First-principles data

| formula | symmetry | method | result |
|---|---|---|---|
| Cu₂AuAl₂ | C2/m, #12 | DFT (r2SCAN) | intraband plasma frequency 6.31 eV; square root of the mean-square Fermi velocity 10.2 ×10⁵ m/s; product of resistivity and mean free path 13.3 ×10⁻¹⁶ Ω m²; minimum unscreened plasma frequency 5.22 eV; maximum plasma frequency 7.24 eV; ρλ product along the best axis 10.4 ×10⁻¹⁶ Ω m² |
| YPdZnIn | F-43m | DFT (r2SCAN) | reflectivity (450 nm) 37 %; reflectivity (550 nm) 59 %; reflectivity (633 nm) 70 %; reflectivity (650 nm) 71 % |
| LaAuTe₂ | Pm, #6 | r²SCAN+rVV10 | zz component of the La electric-field-gradient tensor in its principal axis system -2.10 ×10²¹ V/m²; electric field gradient asymmetry η at the lanthanum nucleus 0.08; absolute value of eQV_zz/h at the lanthanum nucleus 10.5 MHz; highest La NQR frequency 2.24 MHz |
| PdV₂S₄ | P1̄, #2 | DFT (r2SCAN) | elastic stiffness constant C11 111 GPa; elastic stiffness constant C12 42.8 GPa; elastic stiffness constant C13 56.6 GPa; elastic stiffness constant C22 142 GPa; elastic stiffness constant C23 56.6 GPa; elastic stiffness constant C33 136 GPa |